clean Ta(110) surface, C atom (in C2H5S; bonded to 3 H and C) of reacted EtSH (split into C2H5S (on Ta) and H (on Ta)), coverage 0.81 per nm²; PBEsol ΔSCF on r²SCAN+rVV10 geometries (remark: not checked against measurements; other products may be lower); core-level C 1s binding-energy shift (relative to C bonded to 3 H and C in gaseous EtSH, after adding the adsorbate-free surface's work function) -0.94 eV
AlH$_{2}$(PH$_{3}$) + H⁻ channel of DEA to gaseous AlH$_{3}$(PH$_{3}$); r²SCAN-D4//ωB97X-D3(BJ) (remark: not checked against measurements); thermochemical threshold at 0 K 2.68 eV
reaction HOCO(g) → CO$_{2}$(g) + H(g), parent molecule: hydroxyformyl radical; r²SCAN-D4//ωB97X-D3(BJ) (remark: not checked against measurements); 0 K bond dissociation energy 0.00 eV
gas-phase dissociation CH3CO → CMe + O, parent molecule: acetyl radical; PBE0-D3(BJ)//ωB97X-D3(BJ) (remark: not checked against measurements); 0 K bond dissociation energy 7.85 eV